Simulation summary

* tetragonal Ca2TaPt3Ge4 (P-4m2), neutral Pt-site vacancy (5-fold site), 30-atom cell, from the pure elements: r2SCAN formation energy E_f 1.83 eV